[r2SCAN] Cs3Pb2F7 (I4/mmm): in-plane electron effective mass m*_ab = 0.47 mₑ, m_e*[001] = 1.4 mₑ
[r2SCAN] Fe4Ir2AlSi (No. 115): density of states at the Fermi level with spin-orbit coupling = 0.51 per eV per atom, spin-orbit-corrected cohesive energy E_coh = 5.33 eV/atom
[r2SCAN] Ru5AlSi4 (P4/mmm): bulk modulus = 266 GPa
[r2SCAN] HfTiZn3 (No. 63): mean Bader charge on hafnium atoms = 1.32 e, mean Bader charge on titanium atoms = 1.02 e, mean Bader charge on zinc atoms = -0.78 e
[r2SCAN] Ni2PdGa3 (No. 123): reflectance at 450 nm = 44 %, reflectance at 550 nm = 44 %, reflectance at 633 nm = 39 %, reflectance at 650 nm = 39 %
[r²SCAN+rVV10] Ag2InGaTe2Se2 (No. 5): Se 4p orbital occupancy per atom = 4.6, occupied Se 4p band centre relative to the VBM = -2.97 eV
[r2SCAN] VCoSi (No. 11): V 3d orbital occupancy per atom = 4.0, Co 3d orbital occupancy per atom = 8.0, mean energy of the filled cobalt 3d states measured from the Fermi level = -2.14 eV, Si 3p orbital occupancy per atom = 3.1, mean energy of the filled silicon 3p states measured from the Fermi level = -4.00 eV
[r2SCAN] Ti5AuIn2 (I4/mmm): density of states at the Fermi level with spin-orbit coupling = 0.74 per eV per atom